Simulation summary

## MnRuAs (P6̄2m, hexagonal)
PBEsol results
density of states within about 0.2 eV of the Fermi level: 0.494 states/eV per atom
spin polarisation near the Fermi level: -35.06 %
largest spin moment on one atom: 3.521 μB

## Ag2FBr (Amm2), at 4 GPa
PBEsol results
density of states within about 0.2 eV of the Fermi level: 0.050 states/eV per atom

## ZrTi3Si3Ge (Pm), on the lattice of NbTi3Si3Ge
PBE results
density of states within about 0.2 eV of the Fermi level: 0.322 states/eV per atom

## NiAl (R3̄m, rhombohedral)
LAK results
density of states within about 0.2 eV of the Fermi level: 0.380 states/eV per atom
mean Fermi velocity: 6.537 10⁵ m/s

## FePtB₂ (Amm2, orthorhombic)
LDA results
density of states within about 0.2 eV of the Fermi level: 0.526 states/eV per atom
mean Fermi velocity: 2.440 10⁵ m/s
largest spin moment on one atom: 0.000 μB
spin polarisation near the Fermi level: -24.06 %

## Ti₂WAl₅ (Pmm2, orthorhombic), +2% biaxial strain in the (001) plane, other dimensions held
PBEsol results
density of states within about 0.2 eV of the Fermi level: 0.583 states/eV per atom
energy relative to the unstrained cell: 9.938 meV/atom
mean in-plane stress, positive in tension: 5.146 GPa

## VNCl (Cmmm, orthorhombic), at 6 GPa
LDA results
density of states within about 0.2 eV of the Fermi level: 0.510 states/eV per atom
spin polarisation near the Fermi level: 37.51 %
largest spin moment on one atom: 0.628 μB

## L12 LuAl3 (Pm-3m)
PBEsol results
density of states within about 0.2 eV of the Fermi level: 0.339 states/eV per atom

## TiS2 (P-3m1), -3% biaxial strain in the (0001) plane
r2SCAN+rVV10 results
density of states within about 0.2 eV of the Fermi level: 0.118 states/eV per atom
energy relative to the unstrained cell: 21.32 meV/atom
mean in-plane stress, positive in tension: -5.865 GPa

## B2 YZn (Pm-3m), +2% biaxial strain in the (111) plane, other dimensions held
PBE results
density of states within about 0.2 eV of the Fermi level: 1.133 states/eV per atom
mean Fermi velocity: 3.087 10⁵ m/s
energy relative to the unstrained cell: 7.957 meV/atom
mean in-plane stress, positive in tension: 2.708 GPa

## MgAuN (F4̄3m, cubic)
PBE results
density of states within about 0.2 eV of the Fermi level: 0.292 states/eV per atom
mean Fermi velocity: 3.087 10⁵ m/s

## Ti₂Si₃C₃Sn₂ (R3m, rhombohedral)
r²SCAN results
density of states within about 0.2 eV of the Fermi level: 0.390 states/eV per atom

## MoReS₂Se₂ (P6̄m2, hexagonal), +3.6% biaxial strain in the (0001) plane, other dimensions held
PBE+D3(BJ) results
density of states within about 0.2 eV of the Fermi level: 0.625 states/eV per atom
energy relative to the unstrained cell: 24.68 meV/atom
mean in-plane stress, positive in tension: 5.383 GPa

## Mn₂PBr (R3m, rhombohedral), at 2 GPa
r²SCAN results
remark: not the ground state
density of states within about 0.2 eV of the Fermi level: 0.349 states/eV per atom
mean Fermi velocity: 3.460 10⁵ m/s
spin polarisation near the Fermi level: -26.75 %
largest spin moment on one atom: 4.113 μB

## CuS (P6₃mc, hexagonal)
r²SCAN results
density of states within about 0.2 eV of the Fermi level: 0.735 states/eV per atom
mean Fermi velocity: 4.543 10⁵ m/s

## HfSi2 (Fddd), on the lattice of VSi2
r²SCAN results
density of states within about 0.2 eV of the Fermi level: 0.246 states/eV per atom

## PtNiGe₂ (Pmc2₁, orthorhombic), -2.4% uniaxial strain along [010]
PBEsol results
density of states within about 0.2 eV of the Fermi level: 0.262 states/eV per atom
energy relative to the unstrained cell: 3.935 meV/atom
uniaxial stress, positive in tension: -3.437 GPa

## ordered W₀.₅Mo₀.₅N (Imm2, orthorhombic), -0.5% uniaxial strain along [100]
r²SCAN results
remark: doubtful: the average over energy may be far from the value at the Fermi level itself, and can even change the other way
density of states within about 0.2 eV of the Fermi level: 0.416 states/eV per atom

## Lu₂Pd₂Si (P4/mbm, tetragonal)
r²SCAN results
density of states within about 0.2 eV of the Fermi level: 0.452 states/eV per atom

## Pt4GeSi (C2/m), at 6 GPa
PBE results
density of states within about 0.2 eV of the Fermi level: 0.244 states/eV per atom

## In2Te3, sheet, +1.5% biaxial strain in its plane
revPBE results
density of states within about 0.2 eV of the Fermi level: 0.357 states/eV per atom

## GaSb (R3̄m, rhombohedral)
PBE results
remark: doubtful
density of states within about 0.2 eV of the Fermi level: 0.029 states/eV per atom

## AgCu₃Ni₂Sn₂ (Pm, monoclinic), +1% biaxial strain in the (001) plane
PBEsol results
density of states within about 0.2 eV of the Fermi level: 0.440 states/eV per atom
energy relative to the unstrained cell: 1.806 meV/atom
mean in-plane stress, positive in tension: 2.031 GPa

## W₆PtAl (Pm3̄, cubic)
PBE results
density of states within about 0.2 eV of the Fermi level: 0.417 states/eV per atom

## SrSnPb₂ (P4/mmm, tetragonal), at 1 GPa
PBE results
remark: doubtful
density of states within about 0.2 eV of the Fermi level: 0.408 states/eV per atom
mean Fermi velocity: 4.720 10⁵ m/s

## InSbTe₃, freestanding sheet
PBE results
remark: doubtful
density of states within about 0.2 eV of the Fermi level: 0.072 states/eV per atom

## AgInSn (F4̄3m, cubic)
PBE results
density of states within about 0.2 eV of the Fermi level: 0.327 states/eV per atom
mean Fermi velocity: 9.308 10⁵ m/s
elastic constant C11: 43.26 GPa
elastic constant C12: 44.04 GPa
elastic constant C44: -1.34 GPa

## BAs (P6₃/mmc, hexagonal)
revPBE results
density of states within about 0.2 eV of the Fermi level: 0.304 states/eV per atom
mean Fermi velocity: 11.57 10⁵ m/s

## AgAsO₂ (P4mm, tetragonal)
PBE+D3(BJ) results
remark: doubtful
density of states within about 0.2 eV of the Fermi level: 0.110 states/eV per atom

## AgCo₂Ni (P4mm, tetragonal), on the lattice of FeCo2Ni
WC results
density of states within about 0.2 eV of the Fermi level: 0.921 states/eV per atom
mean Fermi velocity: 3.171 10⁵ m/s
spin polarisation near the Fermi level: -64.50 %
largest spin moment on one atom: 1.612 μB

## ScHg₃C (Pm3̄m, cubic)
PBE results
density of states within about 0.2 eV of the Fermi level: 0.591 states/eV per atom

## Ag₂Hg (P6/mmm, hexagonal)
PBE results
density of states within about 0.2 eV of the Fermi level: 0.325 states/eV per atom
shear modulus (Hill average): 10.37 GPa
Young's modulus (Hill average): 29.72 GPa
elastic constant C11: 100.5 GPa
elastic constant C12: 74.54 GPa
elastic constant C13: 43.73 GPa